high quartz (SiO₂) by BKS (force field) → ΔE (vs. C2/c phase) -35.86 meV atom⁻¹